{"compound": "TiPdGe", "space_group": "Pnma", "method": "MS2", "density of states N(E) averaged over approximately E_F ± 0.4 eV [states/eV per atom]": 0.438}
{"compound": "monoclinic Li1 O8", "space_group": "No. 5", "system": "-1.6% biaxial strain parallel to (001)", "method": "DFT (r2SCAN)", "remark": "doubtful", "average nearest-neighbour interatomic distance [Å]": 1.318, "minimum distance from O to its nearest neighbors [Å]": 1.207, "longest O bond length in the first coordination shell [Å]": 1.232}